First-principles data

We ran rev-vdW-DF2 on GaInSc2N4 (Pmm2) and found that its calculated band gap is 1.50 eV.
When the (001) surface of rocksalt NiO (4.1 Å film) is calculated with LDA+U (remark: not the ground state), the electron affinity is 3.36 eV. As measured, NiO (Fm-3m) has an electron affinity of 1.8 eV (given as conduction band level).
We ran DFT-PBE on the (11-20) surface of B2NP (P3m1) (5.8 Å film) and found that its surface energy is -0.52 J/m2.
We ran vdW-DF-cx on the (11-20) surface of AlInO3 (R3c) (7.7 Å film) (remark: doubtful: it includes the strain energy of another functional's geometry) and found that its surface energy is 1.65 J/m2.
We ran DFT-PBE on the (100) surface of SnCa (Cmcm) (9.6 Å film) and found that its mean distance to the nearest neighbour is 3.078 Å, its distance between the film's outermost nuclei is 7.215 Å and its shortest distance between two atoms is 2.856 Å.
We ran HSE06@PBE on ZrOS (P213) and found that its calculated band gap is 3.77 eV.
When the (11-20) surface of Pb3Si5 (R3m) (10.7 Å film) is calculated with r2SCAN+rVV10, the density of states within about 0.2 eV of the Fermi level is 0.275 states/eV per atom.
When the (010) surface of CsGeBr2Cl (Cm) (8.0 Å film) is calculated with BLYP (remark: doubtful: it includes the strain energy of another functional's geometry), the surface energy is 0.01 J/m2.